[DD-r2SCAN] 3C-SiC [F-43m], Pt replacing Si, N↑ − N↓ equivalent to 2 μB at q = 0 and 3 μB at q = -1 (remark: the spin is unsure): (0/-) acceptor level above the valence band = 1.84 eV, (0/-) acceptor level below the conduction band = 0.76 eV